{"formula": "TaMoW₆", "sg": "Cmmm, orthorhombic", "xc": "DFT-r2SCAN", "crystal density [g/cm³]": 17.82, "average nearest-neighbor distance [Å]": 2.749, "a-axis length [Å]": 6.361, "cell parameter along the b axis [Å]": 8.983, "lattice constant c [Å]": 4.501, "average Mo-site bond length (8 nearest neighbors) [Å]": 2.749}
{"formula": "ordered In₀.₅Ga₀.₅P", "sg": "Pmm2, orthorhombic", "xc": "DFT-PBEsol", "crystal density [g/cm³]": 5.556, "average nearest-neighbor distance [Å]": 2.644, "a-axis length [Å]": 5.151, "cell parameter along the b axis [Å]": 5.157, "lattice constant c [Å]": 2.774, "average P-site bond length (6 nearest neighbors) [Å]": 2.687}
{"formula": "Sr6AlInO2", "sg": "Fm-3m", "case": "-1.5% biaxial strain in the (001) plane", "xc": "DFT-r2SCAN", "crystal density [g/cm³]": 4.195, "average nearest-neighbor distance [Å]": 2.786, "shortest O–neighbor distance in the first coordination shell [Å]": 2.556, "maximum distance from O to its first-shell neighbors [Å]": 2.649, "perpendicular strain ε⊥ along the (001) normal [%]": 2.096}
{"formula": "C₉Si₇", "sg": "P3m1, trigonal", "xc": "DFT-r2SCAN", "crystal density [g/cm³]": 3.085, "average nearest-neighbor distance [Å]": 1.761, "a-axis length [Å]": 2.784, "lattice constant c [Å]": 24.43, "average C-site bond length (4 nearest neighbors) [Å]": 1.724}
{"formula": "Nb₄W₂AgCu", "sg": "R3̄m, rhombohedral", "xc": "DFT-r2SCAN", "crystal density [g/cm³]": 11.28, "average nearest-neighbor distance [Å]": 2.749, "a-axis length [Å]": 4.557, "lattice constant c [Å]": 22.37, "average Ag-site bond length (8 nearest neighbors) [Å]": 2.822}
{"formula": "TiSiO₄", "sg": "P2₁, monoclinic", "xc": "DFT-HSE06", "crystal density [g/cm³]": 2.137, "average nearest-neighbor distance [Å]": 1.688, "a-axis length [Å]": 5.309, "cell parameter along the b axis [Å]": 5.409, "lattice constant c [Å]": 15.15, "lattice angle β of the conventional cell [degrees]": 89.94}
{"formula": "RbCoO₆Br", "sg": "P312, trigonal", "xc": "DFT-r2SCAN", "crystal density [g/cm³]": 4.119, "average nearest-neighbor distance [Å]": 1.923, "a-axis length [Å]": 4.813, "lattice constant c [Å]": 6.435, "average Br-site bond length (6 nearest neighbors) [Å]": 1.801}
{"formula": "Fe₃Pb₂", "sg": "R3̄m, rhombohedral", "xc": "DFT-PBEsol", "crystal density [g/cm³]": 11.54, "average nearest-neighbor distance [Å]": 2.585, "a-axis length [Å]": 5.394, "lattice constant c [Å]": 19.94, "average Pb-site bond length (9 nearest neighbors) [Å]": 2.835}
{"formula": "BaSnO₃", "sg": "R3̄m, rhombohedral", "experiment": "BaSnO3 (Pm-3m): density = 7.24 g/cm³", "xc": "DFT-HSE06", "crystal density [g/cm³]": 6.563, "average nearest-neighbor distance [Å]": 2.227, "a-axis length [Å]": 5.921, "lattice constant c [Å]": 22.80, "average Sn-site bond length (6 nearest neighbors) [Å]": 2.063}
{"formula": "Ba2YLuAu2Te6", "sg": "C2/m", "xc": "DFT-PBEsol", "crystal density [g/cm³]": 7.755, "average nearest-neighbor distance [Å]": 2.912, "a-axis length [Å]": 14.73, "cell parameter along the b axis [Å]": 4.394, "lattice constant c [Å]": 11.23, "lattice angle β of the conventional cell [degrees]": 90.87}
{"formula": "TlCaSbBr₆", "sg": "P312, trigonal", "xc": "DFT-PBEsol", "crystal density [g/cm³]": 4.348, "average nearest-neighbor distance [Å]": 2.862, "a-axis length [Å]": 7.307, "lattice constant c [Å]": 6.985, "average Ca-site bond length (6 nearest neighbors) [Å]": 2.875}
{"formula": "Ca₂LaInS₄", "sg": "Cmmm, orthorhombic", "xc": "DFT-r2SCAN", "crystal density [g/cm³]": 3.671, "average nearest-neighbor distance [Å]": 2.914}
{"formula": "RhNiSi₃Ge", "sg": "P2₁/m, monoclinic", "xc": "DFT-r2SCAN", "crystal density [g/cm³]": 6.079, "average nearest-neighbor distance [Å]": 2.358, "a-axis length [Å]": 6.801, "cell parameter along the b axis [Å]": 3.932, "lattice constant c [Å]": 6.892, "lattice angle β of the conventional cell [degrees]": 109.2}
{"formula": "Rb₅AgO₂Se", "sg": "P4/mmm, tetragonal", "xc": "DFT-HSE06", "crystal density [g/cm³]": 3.618, "average nearest-neighbor distance [Å]": 2.635, "a-axis length [Å]": 5.573, "lattice constant c [Å]": 9.550, "average Se-site bond length (12 nearest neighbors) [Å]": 3.753}
{"formula": "MoCu", "sg": "R3̄m, rhombohedral", "xc": "DFT-r2SCAN", "crystal density [g/cm³]": 9.552, "average nearest-neighbor distance [Å]": 2.653, "a-axis length [Å]": 2.653, "lattice constant c [Å]": 13.65, "minimum pair distance r_min around Mo sites [Å]": 2.653}
{"formula": "Ag₃GeF₇", "sg": "R3m, rhombohedral", "xc": "DFT-r2SCAN", "crystal density [g/cm³]": 6.131, "average nearest-neighbor distance [Å]": 2.045, "a-axis length [Å]": 7.110, "lattice constant c [Å]": 9.822, "average Ge-site bond length (7 nearest neighbors) [Å]": 1.904}
{"formula": "Ti₂TaMoRh₂", "sg": "P4mm, tetragonal", "xc": "DFT-PBEsol", "crystal density [g/cm³]": 10.50, "average nearest-neighbor distance [Å]": 2.594, "a-axis length [Å]": 3.170, "lattice constant c [Å]": 9.105, "average distance from the Rh site to its first coordination shell [Å]": 2.823}
{"formula": "Zn₂Si₂P₃Sb", "sg": "C2, monoclinic", "xc": "DFT-PBEsol", "crystal density [g/cm³]": 4.054, "average nearest-neighbor distance [Å]": 2.318, "a-axis length [Å]": 12.03, "cell parameter along the b axis [Å]": 5.503, "lattice constant c [Å]": 5.549, "lattice angle β of the conventional cell [degrees]": 116.4}
{"formula": "ScV₂", "sg": "P6/mmm, hexagonal", "xc": "DFT-PBEsol", "crystal density [g/cm³]": 5.119, "average nearest-neighbor distance [Å]": 2.638, "a-axis length [Å]": 4.456, "lattice constant c [Å]": 2.770, "average Sc-site bond length (14 nearest neighbors) [Å]": 2.900}
{"formula": "SrTi₂ZrO₆", "sg": "P4/mmm, tetragonal", "xc": "DFT-PBEsol", "crystal density [g/cm³]": 5.402, "average nearest-neighbor distance [Å]": 2.060, "a-axis length [Å]": 3.859, "lattice constant c [Å]": 7.649, "average Ti-site bond length (6 nearest neighbors) [Å]": 1.928}
{"formula": "C6H2Cl2N2O", "sg": "P212121", "xc": "r²SCAN+D3(BJ)", "crystal density [g/cm³]": 1.834, "average nearest-neighbor distance [Å]": 1.316, "a-axis length [Å]": 3.908, "cell parameter along the b axis [Å]": 6.524, "lattice constant c [Å]": 26.84, "average distance from the Cl site to its first coordination shell [Å]": 1.710}
{"formula": "La₂PO₂", "sg": "I4/mmm, tetragonal", "xc": "DFT-r2SCAN", "crystal density [g/cm³]": 5.438, "average nearest-neighbor distance [Å]": 2.574, "a-axis length [Å]": 3.955, "lattice constant c [Å]": 13.30, "average P-site bond length (20 nearest neighbors) [Å]": 3.728}
{"formula": "Sc₃WN₄", "sg": "P2/c, monoclinic", "xc": "DFT-r2SCAN", "crystal density [g/cm³]": 7.156, "average nearest-neighbor distance [Å]": 2.179, "a-axis length [Å]": 5.461, "cell parameter along the b axis [Å]": 6.279, "lattice constant c [Å]": 5.371, "lattice angle β of the conventional cell [degrees]": 109.2}
{"formula": "Pd₄CoIr₇", "sg": "C2, monoclinic", "xc": "DFT-PBEsol", "crystal density [g/cm³]": 18.19, "average nearest-neighbor distance [Å]": 2.649, "a-axis length [Å]": 8.977, "cell parameter along the b axis [Å]": 8.106, "lattice constant c [Å]": 4.668, "lattice angle β of the conventional cell [degrees]": 100.4}